Simulation summary

Cl-loss channel forming NbOCl⁻ in DEA to gaseous NbOCl2 | r2SCAN-D4//ωB97X-D3(BJ) (remark: not checked against measurements) | thermodynamic threshold (T = 0 K) 3.25 eV
Rh(CH2CHCH2)(CO)2* dissociation to Rh(CH2CHCH)(CO)2* + H* on the RhAl(110) surface exposing both Al and Rh | r2SCAN+rVV10//rev-vdW-DF2 (remark: the same calculation in rev-vdW-DF2 missed its lab check) | reaction barrier measured from the adsorbed reactant 1.10 eV | E_TS − E(gas-phase reactant) -2.23 eV
bare Cu(111), reaction C3H7Cl2Si* → C3H7* + Cl2Si* at a full inhibitor layer of trichloro(propyl)silane (bound by Si(nPr)Cl3 → SiC3H7Cl2* + Cl*; 2.0 per nm²), 1.48 nm² cell | r2SCAN+rVV10 (remark: an unconfirmed saddle) | atoms-in-molecules (AIM) charge of the reacting Cu atom at the transition state 0.07 e | atoms-in-molecules (AIM) charge of the reacting Si atom at the transition state 1.57 e | atoms-in-molecules (AIM) charge of the reacting C atom at the transition state -0.26 e
ZB InAs, silicon interstitial, charge state +2, free-carrier scattering neglected, defect concentration 1 × 10²⁰ cm⁻³ | r2SCAN + T-matrix and Boltzmann transport (remark: this method missed its lab check on dopants that give free carriers; the defect's scattering is probably a little low; the host's gap nearly or wholly closes in this functional) | thermal conductivity (lattice part, 200 K) 22.5 W/mK | thermal conductivity (lattice part, 400 K) 11.8 W/mK | thermal conductivity (lattice part, 600 K) 7.80 W/mK
O vacancy–Cl complex near the amorphous Al2O3/bixbyite In2O3(001) interface, depth in a-Al2O3 = 0.1 Å, relative to interface 1 | DFT-HSE06 (remark: one site in one model; a nearby site is lower; a lower state of another sort isn't counted; a lower structure may be missing; not checked against measurements) | ΔE_pass (vs. molecular Cl2, E_F at bixbyite In2O3 midgap, negative if exothermic) 0.57 eV | passivation reaction energy (negative if exothermic) from HCl, releasing 1/2 H2 (Fermi level at mid-gap of bixbyite In2O3) 1.55 eV
amorphous InGaZnO4 of low density (4.75 g/cm³), O atom (bonded to 3 In and 1 Ga; 3.03 Å from the defect) at an O vacancy (charge +2; the missing O was bonded to 3 In and 1 Ga; nearest metals In at 2.4 Å, In at 2.6 Å, Ga at 2.7 Å, In at 3.0 Å and Zn at 3.6 Å) | DFT-r2SCAN (remark: such values missed their lab check; a learned potential made the glass; the structure isn't a minimum in HSE06; includes a lasting rearrangement of the glass; the sign means little, as η is near 1) | electric quadrupole coupling constant C_Q of the O-17 nucleus -2.94 MHz | EFG asymmetry parameter η 0.92
RuAl (Pm-3m), step along [011] on the Al-ended (100) surface, unreconstructed, one layer high, from the vicinal (6 -1 1) surface with terraces 12.6 Å wide, third lowest-energy edge termination in PBEsol at midway chemical potentials, whose least coordinated atom is Al with 7 neighbours, with 1 fewer Al atom per period than the crystal and its terraces would have | r2SCAN+rVV10 on rescaled PBEsol geometries (remark: run without spin, though a magnetic state lies lower; such dipoles came out smaller than the few measured ones) | step dipole moment per repeat unit (positive when it reduces the work function) -0.915 D
NiF2⁺ → F⁺ + NiF in the gas phase | ωB97M-V//ωB97X-D3(BJ) (remark: not checked against measurements) | 0 K dissociation energy 10.17 eV
reaction [Hf(HPO4)(OH)2(H2O)3] + H3PO4 ⇌ [Hf(HPO4)(H2PO4)(OH)(H2O)3] + H2O in aqueous solution, ligand, in any protonation state: phosphate | LC-ωPBE-D3(BJ)/SMD//B3LYP-D4 with no outer waters (remark: not checked against measurements, and ωB97M-V/SMD's mean absolute error on binding constants is 8.1 log units) | common logarithm of the reaction equilibrium constant at 25 °C 10.9
Sc substituting for Al at the 180° domain wall on (21-30) in wurtzite AlN, IDB*, 1 kink/2½ cells, kinks shift with the DW step, ε_biaxial = +4% ⊥ polar axis, q = 0, 1 defect/83 Å² of DW | r2SCAN+rVV10 (remark: not checked against measurements) | defect binding energy at the domain wall, where positive values favour binding 0.156 eV | absolute energy difference between the two domains 0.000 eV
amorphous multicomponent oxide with In, Ga and Zn cations in a mole ratio of 1:1:2, In atom (bonded to 6 O; 3.86 Å from the defect) at an O vacancy (charge 0; the missing O was bonded to 2 Ga and 1 Zn; nearest metals Ga at 1.6 Å, Ga at 1.6 Å, Zn at 2.4 Å, Zn at 3.2 Å and Zn at 3.6 Å) | DFT-r2SCAN (remark: not checked against measurements; a learned potential made the glass; with the core hole its sign may differ) | initial-state In 1s binding energy relative to the average for indium in the defect-free film 0.04 eV | change in the atom's initial-state In 1s binding energy on introducing the defect 0.20 eV
W (Im-3m, No. 229), vacancy-trapped fluorine | RPBE on rescaled r2SCAN geometries (remark: not checked against measurements) | log10 of the vacancy-to-host-atom ratio at which half of the fluorine is trapped at 100 °C -56.2 | log10 of the vacancy-to-host-atom ratio at which half of the fluorine is trapped at 400 °C -31.7 | log10 of the vacancy-to-host-atom ratio at which half of the fluorine is trapped at 800 °C -20.3
the reaction Ru(C2H5)Cp(CO)2* + O* → Ru(cyclo[CCHCHCHCH])(C2H5)(CO)2* + OH* on Ru(0001) precovered with 7.5 O per nm², 1.59 nm² cell | RPBE//rev-vdW-DF2 (remark: an adsorbed state may be short-lived; a lower minimum lies just before the saddle) | activation barrier from reactants adsorbed at infinite separation 0.52 eV
substitutional N on the O site in amorphous In-Zn-O (In:Zn = 1:1), O site with d(O–Zn) = 1.97 Å and d(O–In) = 2.17, 2.17, 2.22 Å in the defect-free cell, ε_F at CBM, μ = ½E(N2) and ½E(O2) | DFT-r2SCAN (remark: a learned potential made the glass; not checked against measurements, and a related check on crystals missed; one site in one model; in a larger cell the conduction band may take its electrons) | E^f (q = +1) 5.47 eV
a single Co adatom on bare Si(100), with buckled dimers (p(2×2)), unreacted with the surface | rev-vdW-DF2 (remark: the same calculation in r2SCAN+rVV10 missed its lab check; an atom lies within the surface) | adatom binding energy E_b, free-atom reference (positive = bound) 4.33 eV
gas-phase dissociative electron attachment e⁻ + CuCp(NMe3) → Cu(NMe3)⁻ (as loosely held pieces) + Cp | r2SCAN-D4//ωB97X-D3(BJ) (remark: not checked against measurements) | thermodynamic threshold (T = 0 K) 2.59 eV